| Crystal | System | Method | Remark | ΔG‡(25 °C, largest rise from reactants or any earlier minimum) [kJ mol⁻¹] |
|---|---|---|---|---|
| aqueous cleavage of the Si-O bond of Si(CH2NH2)(OH)2-OSiH3 (a cluster model of a low-k film or a silane's monolayer) by F⁻ | 3 additional explicit H₂O, etchant at 1 mol L⁻¹, alternative pathway (associative) rather than the lowest found | ωB97M-V/SMD//B3LYP-D4 | this method missed its lab check | 45.1 |
| wet-chemical oxidation of the germanium–tin bond in GeF3–SnH3 (GeSn cluster model) by aqueous peracetic acid | pathway other than the lowest located, oxidation via two or more elementary steps, 3 additional waters treated explicitly, 1 molar etchant | r2SCAN-D4/SMD//B3LYP-D4 | this method missed its lab check; rough, as a constrained structure stands in for a saddle | 68.1 |